Computed values

Within r2SCAN meta-GGA, Ca$_3$YB$_8$O$_{15}$N (space group P6$_3$, #173) is found to have a magnetic moment of 0.0 μB/atom.